First-principles data

When Pt_i diffusion in TiSi2 [Cmcm] (a < c < b) is calculated with DFT (r2SCAN), the Q_Bader(Pt), lowest-energy state is -3.29 e, the Pt magnetic moment in the lowest-energy configuration is 0 μB, the defect-induced volume change upon relaxation, lowest-energy state is 27.5 Å^3, the shortest Pt–Si interatomic distance in the most stable configuration is 2.25 Å and the shortest Pt–Ti interatomic distance in the most stable configuration is 2.79 Å.

When a surface Pt atom (bonded to 9 Pt, and to Cl and Mo of the adsorbate; 0.1 Å above the adsorbate-free surface's top heavy atom) beside intact adsorbed MoO2Cl2 on clean Pt(111) (coverage 0.94 × 10¹⁴ cm⁻²) is calculated with r2SCAN on r2SCAN+rVV10 geometries (remark: partly dissociated, with a bond stretched by over 18%), the ground-state q_Bader(Pt) is -0.03 e and the Q_Bader of Pt (final state, incl. core-hole charge) is 0.04 e.